First-principles data

Sr₂Pt₆Si (C2/m, no. 12) by r2SCAN -> energy of formation -0.80 eV/atom
Cd2Hg3Te5 (I-4m2) by r2SCAN (remark: without LO-TO splitting) -> top optical phonon 151 cm-1